Simulation summary

Task: estimate the DFT-PBEsol result for the (101) surface plane of Zr₃P in P4₂/n, #86.
Answer: surface energy 1.98 J/m2

Q: What does DFT-r2SCAN give for a neutral nitrogen vacancy defect in ordered Ga₀.₁₂₅Al₀.₈₇₅N in Cm, #8?
A: The change of the net moment by a vacancy is 1 μB.

Task: estimate the DFT-r2SCAN result for the (111) surface of Mg6Ni16Ge7 in Fm-3m (no spin).
Answer: surface energy 1.59 J/m2

Q: What does RPBE give for the (0001) surface plane of Sc₄InN₃ in P6₃/mmc, #194 (remark: on the Sc side of (0001), next to Sc)?
A: The energy of H2's fragments side by side in RPBE is -2.64 eV.

Q: What does DFT-r2SCAN give for Pb₅Zr₂Ti₃O₁₅ in Pmm2, #25?
A: The net moment is 0.00 μB/atom.

Task: estimate the r2SCAN+rVV10 result for Li₂PdO₃ in C2/m, #12.
Answer: energy of formation -1.48 eV/atom

Q: What does DFT-r2SCAN give for CuGa₂SbTe₂ in I4̄m2, #119?
A: The energy of formation is -0.30 eV/atom.

Task: estimate the DFT-r2SCAN result for Hf5BN4 in I4/m.
Answer: surface energy of the lowest termination of the easiest face at the N-rich limit 1.72 J/m²

Task: estimate the DFT-r2SCAN result for the (001) surface of LaNi4O(AsO3)(AsO4)2 in P1 (remark: perhaps lowered by a distortion).
Answer: surface energy 0.82 J/m2

Task: estimate the optB86b-vdW result for TaBSe in R3̄m, #166.
Answer: barrier to sliding 2.86 meV/Å² and barrier to sliding, at the harder gap if there are two 2.86 meV/Å²

Task: estimate the r2SCAN+rVV10 result for the (102) surface plane of Hg₂CdZnS₄ in I4̄2m, #121.
Answer: surface energy 0.48 J/m2

Q: What does DFT-r2SCAN give for stannite Cu2CdSnSe4 in I-42m?
A: The density is 5.70 g/cm³, the energy above competing phases is 7 meV/atom, the cohesive energy is 3.23 eV/atom and the states at Fermi level is 0.00 per eV per atom.
In experiments on it, the density is 5.75 g/cm³ (tetragonal, experimental density).